DFT results

| Compound | Space group | Case | Theory | Local magnetic moment on Cd [μ_B] |
|---|---|---|---|---|
| Ni | Fm-3m | solute Cd on the (100) surface, unreconstructed, with the step along [011], on the vicinal (9 -1 1) surface with terraces 11.0 Å wide, one Cd per 7.3 Å of step, with Cd in place of a top-layer Ni atom in the terrace's middle | RPBE on rescaled PBEsol geometries | 0.0 |